Simulation summary

Task: estimate the DFT (r2SCAN) result for a F interstitial defect (F_{i}) in ordered InAs0.75P0.25 in No. 215.
Answer: change in cell volume induced by one extra fluorine atom 3.3 Å³ and total magnetic moment of the cell with one extra F atom relative to the pristine cell 0.00 Bohr magnetons

Q: What does DFT (r2SCAN) give for Rh2Pd3 in R-3m?
A: The modulus of rigidity (G) is 77 GPa and the E is 206 GPa.

Task: estimate the DFT (r2SCAN) result for In2IrEu in No. 63.
Answer: formation energy -0.59 eV per atom

Task: estimate the DFT (r2SCAN) result for the (11-22) surface of SrRu2O6 in P-31m.
Answer: γ_surf 0.90 J/m^2

Q: What does DFT (r2SCAN) give for a (01-12) slab of CaTiB2O6 in No. 148?
A: The γ_surf is 0.77 J/m^2.

Task: estimate the hybrid DFT (HSE06) result for ZrNa2S3 in No. 12.
Answer: calculated bandgap energy 2.71 eV

Task: estimate the hybrid DFT (HSE06) result for Nb2Ti2MgPb5O15 in No. 8.
Answer: calculated smallest direct gap 3.77 eV and calculated SOC-corrected band gap 3.31 eV

Q: What does DFT (r2SCAN) give for a (10-10) slab of AlHf4C2N in No. 194?
A: The γ_surf is 1.92 J/m^2.

Task: estimate the r2SCAN+rVV10 result for In5Te3 in No. 63.
Answer: net magnetization 0.00 μB/atom

Task: estimate the DFT (r2SCAN) result for A15 AuV3.
Answer: formation energy -0.12 eV per atom

Q: What does DFT (r2SCAN) give for a (100) slab of Ga9Pt2Ho3 in No. 71 (slab: large)?
A: The sulfur adsorption energy calculated with the r²SCAN functional is -2.505 eV.

Q: What does r2SCAN+rVV10 give for Bi2ZnSr in No. 139?
A: The theoretical density is 8.08 g/cm³, the ΔE vs. competing phases is 18 meV atom⁻¹, the cohesive energy is 2.71 eV per atom and the density of states at the Fermi energy is 0.16 per eV per atom.